First-principles data

We ran RPBE ΔSCF on r2SCAN+rVV10 geometries on a surface Mo atom (bonded to H and 10 Mo; level with the adsorbate-free surface's top heavy atom; one of 2 alike) beside reacted SiH2(NEt2)2 (split into C8H21N2Si (on Mo) and H (on Mo)) on adsorbate-free Mo (110) facet (at a coverage of 0.65/nm²) (remark: its lab check passed, but had no case like this; other products may be lower) and found that its core-level Mo 3d5/2 binding energy (from the Fermi level, calibrated to one measured line) is 227.66 eV and its core-level Mo 3d5/2 binding-energy shift (relative to the substrate's own line) is -0.24 eV.
We ran PBEsol ΔSCF on r2SCAN+rVV10 geometries on a Mo atom (in Cl3Mo; bonded to 3 Cl, and to 2 Si and 2 Ti of the surface) of reacted MoCl5 (split into Cl3Mo (on Si and Ti) and 2 × Cl (on Ti)) on bare (001) surface of C54-TiSi$_2$ (at a coverage of 0.64/nm²) (remark: its lab check passed, but had no case like this; the thin slab distorts; the surface is metastable, as it has a lower form; may be in another magnetic state; its calibration, in a metal, may not carry over; other products may be lower; about the mean of a spin-split line; less sure for a transition metal in a compound) and found that its core-level Mo 3d5/2 binding energy (from the Fermi level, calibrated to one measured line) is 227.64 eV.